Calculated properties

According to r2SCAN+D3(BJ), Sr3Ca3Ga4P8 in C2 (remark: doubtful: it includes the strain energy of another functional's geometry) has an energy of mixing from Sr3Ga2P4 and Ca3Ga2P4 in the C2/c structure of 8.63 meV/atom.